First-principles data

otherwise clean 2×1-reconstructed Si(001) with one Ge atom at the closest like top site that shares no bond with the site, reaction SiH2Cl* → SiH2* + Cl* (decomposition of an adsorbed fragment; the group's Cl moves to a surface Si atom that is three or more bonds from its site, and its Si atom bonds to a surface Si atom that is two bonds from its site) at the two atoms of one dimer (Si-SiH2Cl and Si-Cl), 2.36 nm² cell | transition-state theory on rev-vdW-DF2//r2SCAN+rVV10 (remark: r2SCAN+rVV10 missed its lab check on barriers; a state with two lone dangling bonds may have a lower, spin-polarized form; the reference surface relaxed to a lower form) | log k (base 10, s⁻¹), 400 °C: 8.4 | log k (base 10, s⁻¹), 600 °C: 9.2 | log k (base 10, s⁻¹), 800 °C: 9.7 | log k (base 10, s⁻¹), 1000 °C: 10.1
single Cu adatom on the Al(111) surface whose outermost layer is one-quarter Si | DFT (PBEsol) (remark: not checked against measurements; the adatom is metastable, as it's lower once it enters or rearranges the surface; it's partly embedded in the top layer; the added element's arrangement is assumed) | adatom migration barrier for hopping in the most favorable direction: 0.458 eV | exchange-mechanism migration barrier of the adatom at the surface: 0.116 eV
Al(CH₃)₂Cl on the Al/Ni-terminated (110) surface of NiAl at an initial CH₂CHCH₂ coverage of 3.2 nm⁻², 0.94 nm² cell | rev-vdW-DF2 | total net Bader charge summed over the adsorbate atoms: -0.10 e | adsorption-induced work function change: 0.46 eV | harmonic ν_max of the adsorbate: 3018 cm^-1
non-crystalline In-Zn oxide of metal composition In:Zn = 1:1, O atom (bonded to 3 In and 1 Zn; 3.51 Å from the defect) at interstitial H (charge -1; as a hydroxyl; nearest metals Zn at 2.3 Å, In at 2.5 Å, Zn at 2.5 Å, Zn at 2.7 Å and In at 3.0 Å) | DFT (r2SCAN) (remark: not checked against measurements; a learned potential made the glass; it may ionize in a larger cell; metals trap two of the electrons, and in HSE06 such forms are almost never as stable as charge +1; includes a lasting rearrangement of the glass; without the cell's charged background, about 0.2 eV higher per unit of positive charge; with the core hole its sign may differ) | ΔEB(O 1s, initial state) with respect to the pristine-film O average: -0.20 eV | defect-induced initial-state shift in the O 1s binding energy of the same atom: -0.04 eV
glassy HfF₄, ligand transfer F* + CCl4 → Cl* + CFCl3, which hands Cl to a top Hf atom (originally bonded to 6 F), 1.39 nm² cell | transition-state theory on HSE06-D3(BJ)//r2SCAN+rVV10 (remark: r2SCAN+rVV10 missed its lab check on barriers; one site of one small amorphous model; the saddle may be that of another motion) | log10 of the rate per empty site in s⁻¹ for gas-phase reactant at 1 Torr crossing the barrier at 150 °C: -2.7 | log10 of the rate per empty site in s⁻¹ for gas-phase reactant at 1 Torr crossing the barrier at 250 °C: -1.9 | log10 of the rate per empty site in s⁻¹ for gas-phase reactant at 1 Torr crossing the barrier at 350 °C: -1.3 | log10 of the rate constant (s⁻¹) from the adsorbed state at 150 °C: 3.6 | log10 of the rate constant (s⁻¹) from the adsorbed state at 250 °C: 5.2 | log10 of the rate constant (s⁻¹) from the adsorbed state at 350 °C: 6.3
single Ni interstitial in H-free a-SiOC containing 9% C, charge +1, mean over cells | DFT (r2SCAN) (remark: not checked against measurements; the glass is a bond-switching model) | barrier for 10 Å migration out of its deepest site: 1.26 eV
COOH adsorbed on Ir(211) precovered with 1.6 (Cp) per nm², 1.82 nm² cell | rev-vdW-DF2 (remark: this method missed its lab check on clean surfaces) | E_f [H₂O(g)/CH₄(g)/H₂(g) reference]: 0.55 eV
NH-terminated TiN(111) (1 ML of NH on the sites of the next N layer), surface N atom (bonded to H and 3 Ti, and to Hf of the adsorbate; donating an H bond to Br; 0.1 Å above the adsorbate-free surface's top heavy atom; one of 3 alike) beside intact adsorbed HfBr4, coverage 1.08 per nm² | PBEsol ΔSCF on r2SCAN+rVV10 geometries (remark: its lab check passed, but had no case like this; an idealized termination) | N 1s BE (vs. EF, one-point calibration to experiment): 396.94 eV | XPS chemical shift of N 1s from the substrate component: -0.49 eV
monoclinic zirconium oxide, Y–H complex (Y_Zr–Hᵢ), charge +1, spin 1/2, about C1 symmetry, nucleus: Y with 7 O at 2.16 to 2.47 Å, part of the defect, 2.47 Å from the atom with the most spin | hybrid DFT (HSE06) (remark: a lower, rearranged state exists) | net unpaired spin inside the atomic Voronoi polyhedron: 0.006 electrons | spin-up minus spin-down p occupation in the atom's PAW sphere: 0.007 electrons | d-orbital spin population in the atom's PAW sphere: 0.003 electrons | atomic f spin population ρf (PAW sphere): 0.003 electrons
non-crystalline In-Zn oxide of metal composition In:Zn = 1:5, In atom (with a share of the trapped electrons; neighbours O at 2.17, 2.17, 2.22 and 2.32 Å; nearest metal Zn at 2.74 Å; 2.77 Å from the defect) at interstitial H (charge -1; as a hydroxyl; nearest metals Zn at 2.4 Å, Zn at 2.5 Å, Zn at 2.7 Å, Zn at 2.8 Å and In at 2.8 Å) | DFT (r2SCAN) (remark: such values missed their lab check, which had only other elements; a learned potential made the glass; it may ionize in a larger cell; metals trap two of the electrons, and in HSE06 such forms are almost never as stable as charge +1; includes a lasting rearrangement of the glass) | ¹¹⁵In quadrupole coupling C_Q (eQV_zz/h): 139 MHz | quadrupole asymmetry parameter η: 0.81
amorphous In-Ga-Zn-O (In:Ga:Zn = 1:4:1), O atom (bonded to 1 In, 1 Ga and 1 Zn; 3.26 Å from the defect) at an O vacancy holding one H (charge -1; as H on metal; the missing O was bonded to 1 In, 2 Ga and 1 Zn; nearest metals Zn at 2.1 Å, In at 2.2 Å, Ga at 2.2 Å, Ga at 2.8 Å and Zn at 3.1 Å) | DFT (r2SCAN) (remark: not checked against measurements; a learned potential made the glass; it may ionize in a larger cell; metals trap two of the electrons, and in HSE06 such forms are almost never as stable as charge +1; without the cell's charged background, about 0.2 eV higher per unit of positive charge; with the core hole its sign may differ) | ΔEB(O 1s, initial state) with respect to the pristine-film O average: -0.40 eV | defect-induced initial-state shift in the O 1s binding energy of the same atom: 0.13 eV
wurtzite gallium(III) nitride (space group P6₃mc), Cd–Mn complex (CdGa–MnGa), charge +1, spin 1, about Cs symmetry, nucleus: N with 1 Mn at 1.74 Å, 2 Ga at 2.01 Å and 1 Cd at 2.28 Å, 1.74 Å from the atom with the most spin | PBEsol on HSE06 geometries | ¹⁴N Fermi contact hyperfine constant: -1.45 MHz | axial part b of the ¹⁴N hyperfine interaction (A∥ = a_iso + 2b): -1.48 MHz | ¹⁴N nuclear quadrupole coupling constant: 0.54 MHz | net unpaired spin inside the atomic Voronoi polyhedron: 0.044 electrons
Pd_5 on single-layer MoTe₂, lowest form found, unreacted with the surface | r2SCAN+rVV10 (remark: this method missed its lab check) | −E_form per atom of the adsorbed cluster, relative to isolated adatoms (positive = stable): 0.21 eV | Eb = (E_slab + n E_atom − E_cluster/slab)/n: 3.07 eV
freestanding AlN thin film with (0001) orientation and 6 cation layers derived from the wurtzite structure (P63mc), 2×2 cell, with 1 × (Cl⁻ added on the positive face and H⁺ added on the negative face) per 33 Å² cell, faces named by its polarization as cut | r2SCAN+rVV10 (remark: not checked against measurements; the film left that phase as it relaxed, and what it became depends on the search) | surface excess energy per unit area relative to the parent crystal and gaseous HCl at 0 K, averaged over both sides: 1.780 J/m^2 | energy with respect to bulk wurtzite (P63mc) and gas-phase HCl at 0 K: 308.5 meV per cation
gas-phase ion-pair formation e⁻ + Si(iBu)F3 → Si(iBu)F2⁺ + F⁻ + e⁻ | CCSD(T)//ωB97X-D3(BJ) (remark: not checked against measurements) | thermochemical reaction threshold ΔE(0 K): 10.82 eV
amorphous In-Ga-Zn-O (In:Ga:Zn = 1:1:4), Zn atom (bonded to 4 O at 1.99 to 2.05 Å), defect-free, quenched sample 6 | DFT (r2SCAN) (remark: such values missed their lab check; a learned potential made the glass) | ⁶⁷Zn quadrupolar coupling constant C_Q: 34.7 MHz | quadrupole asymmetry parameter η: 0.26